Simulation summary

| compound | space group | case | functional | remark | result |
|---|---|---|---|---|---|
| ordered Sn$_{0.1875}$Si$_{0.3125}$Ge$_{0.5}$ | Pm | B dopant on a Si site ($\mathrm{B_{Si}}$) (site 3 of 5), 1 in 10 | r²SCAN | - | lattice constant a 6.986 Å; lattice constant b 4.012 Å; lattice constant c 13.52 Å; mean distance from the doped site to its 4 nearest neighbours 2.202 Å; change in volume per atom -2.562 % |
| La$_2$RhPtP$_2$ | P3m1 | neutral La vacancy defect ($\mathrm{Vac_{La}}$), 54-atom cell, from the pure elements | r2SCAN+SOC | doubtful: it includes the strain energy of another functional's geometry | formation energy 5.1 eV |
| Fe$_3$Pt$_2$Pd | P4/mmm | (101) surface, 10.4 Å film | HISS | - | net magnetic moment 1.8 μB/atom |
| PtS | P4$_2$/mmc | Mo dopant on a Pt site ($\mathrm{Mo_{Pt}}$), 1 in 16 | BEEF-vdW | doubtful | substitution energy 2.3 eV |